| formula | symmetry | method | remark | magnetization M [μB per atom] |
|---|---|---|---|---|
| PrCuO2 | R-3m | r²SCANh | 4f moments left out | 0.00 |
| SbNOF6 | I213 | r²SCAN+rVV10 | - | 0.00 |
| 2H-MoTe2 | P63/mmc | r²SCAN+rVV10 | - | 0.00 |
| CaScGaO4 | Pnma | HSE06 | - | 0.00 |
| V8C7 | Fm-3m | r2SCAN | - | 0.00 |
| Nb6InSi | P-4 | r2SCAN | - | 0.00 |
| MgHg2CdS4 | I-42m | r²SCAN+rVV10 | - | 0.00 |
| Co2(TeO3)Cl2 | P21/m | r²SCAN+U+rVV10 | - | 0.00 |
| CrMo7Te16 | P-6m2 | r²SCAN+rVV10 | the magnetic order is undecided | 0.00 |
| Ag3Ge5P6 | I-43m | r2SCAN | - | 0.00 |
| BaLu2ZnO5 | Pnma | r2SCAN | - | 0.00 |
| MgSc6O3N4 | R3 | r2SCAN | - | 0.00 |
| GaAsS3 | Cmc21 | rev-vdW-DF2 | - | 0.00 |
| TaPdPt2 | P21/m | r2SCAN | - | 0.00 |
| AlVO4 | Cmcm | r2SCAN | - | 0.00 |
| CsLiYTe3 | Cmcm | optB86b-vdW | - | 0.00 |